Calculated properties

ZrMo2(100) with a Cr3C2(001) overlayer was studied in r2SCAN+rVV10, where its interfacial work of separation equals 5.30 J/m2, its shortest distance across the interface equals 2.40 Å and its contact potential difference equals 1.41 eV.
ScPt(111) on a hexagonal MoTe2(0001) substrate was studied in r2SCAN+rVV10 with HSE06 band edges (remark: this method failed a lab check: a barrier's change between two metals on one substrate), where its electron injection barrier equals 0.391 eV and its hole injection barrier equals 0.818 eV.
a ZnSe(110)/tetragonal PbTiO3(210) heterostructure, lattice match 3 was studied in r2SCAN+rVV10 with HSE06 band edges, where its valence band step from PbTiO3 to ZnSe equals 0.816 eV and its conduction band step from PbTiO3 to ZnSe equals 0.300 eV.
AuSn(10-11) on a HgCdO2(100) substrate was studied in r2SCAN+rVV10 with HSE06 band edges (remark: this method failed a lab check: a barrier's change between two metals on one substrate), where its electron injection barrier equals 0.0700 eV and its hole injection barrier equals 1.78 eV.